Computed values

TM run on PtPdPb₄ (P4/mmm) (remark: doubtful: it includes the strain energy of another functional's geometry) finished: E_form = -0.10 eV atom⁻¹
r²SCAN run on Sc₆ZrNb (Pmm2) finished: E_form = 0.04 eV atom⁻¹
DFT-LDA run on Ba₄Si₂N₄Br₂ICl (P1) (remark: doubtful: it includes the strain energy of another functional's geometry) finished: E_form = -1.66 eV atom⁻¹
MACE-MPA-0 (machine-learned potential) run on carborundum (SiC) (P3m1) finished: E_form = -0.28 eV atom⁻¹ [experimental value: SiC (cubic, beta, F-43m): formation enthalpy = -65.3 kJ/mol, or -0.338 eV/atom (298.15 K)]
r²SCAN run on Au₉Li₂Cu (Cmmm) finished: E_form = -0.20 eV atom⁻¹
BEEF-vdW run on TiIr₄Ge₃ (I4/mmm) finished: E_form = -0.20 eV atom⁻¹
PET-OMAD-S (machine-learned potential) run on Cu₃AgCd₂Si₂S₈ (C2) finished: E_form = -0.53 eV atom⁻¹
MACE-MPA-0 (machine-learned potential) run on HfVCr₂N₂ (Amm2) finished: E_form = -0.74 eV atom⁻¹
optB88-vdW run on Au2PdSn4 (R-3m) (remark: doubtful: it includes the strain energy of another functional's geometry) finished: E_form = -0.21 eV atom⁻¹
GGA-PBEsol run on FeAg₁₂In₃ (P4/mmm) finished: E_form = 0.05 eV atom⁻¹
HSE run on CsCdCoH6 (P312) finished: E_form = -0.12 eV atom⁻¹
vdW-DF-cx run on HfPtO₄ (Cmmm), initial space group Cmmm (remark: doubtful: it includes the strain energy of another functional's geometry) finished: E_form = -2.15 eV atom⁻¹